Simulation summary

According to a mean-field microkinetic model on r2SCAN+rVV10//rev-vdW-DF2 (worse than guessing on published processes), the Mo(PhMe)2/N2H4 thermal ALD process for Mo on Mo(110) (doses: 10 Pa for 2 s then 100 Pa for 10 s, with 5 s purges) (remark: this model missed its lab check; the model has no sink for the precursor's carbon, so any that stays limits growth; saturation is unsure, as dense layers rebuild the surface; no growth of Mo, with solid MoN favoured; that may be false, as this functional puts deposition too far uphill; not yet steady; the lack of growth may be false, as a ligand can't leave in the model) has a net Mo growth per cycle (100 °C) of 0.00 atoms/nm².